When tetragonal IrNiCu₃Al₅ [No. 99] is calculated with LDA, the density of states within about 0.2 eV of the Fermi level is 0.305 states/eV per atom. We ran LDA (VWN) on Ru4CuAl5 [P4/mmm] (+3% uniaxial strain along [100]) and found that its density of states within about 0.2 eV of the Fermi level is 0.594 states/eV per atom.